LDA run on KAgH2O2 (Pma2) finished: mean electron effective mass = 0.51 electron masses
r2SCAN run on Hf2ZrSnS8 (I-42m) finished: formation energy = -1.31 eV per atom